DFT results

- (101)-oriented α-cristobalite SiO2 with a single-silanol surface concentration of 4.9 × 10¹⁴ cm⁻², C atom (in C3H9Si; bonded to 3 H and Si; one of 3 alike) of the adsorbed product of the step O-H* + SiMe3Cl → O-SiMe3* + HCl, adsorbate coverage of 0.61 per nm²: r²SCAN ΔSCF on r²SCAN+rVV10 geometries (remark: its lab check passed, but had no case like this; the product may have lower forms) binding energy Eb of the carbon 1s level with respect to the vacuum level of the surface without adsorbates (calibrated to one measured line) 289.59 eV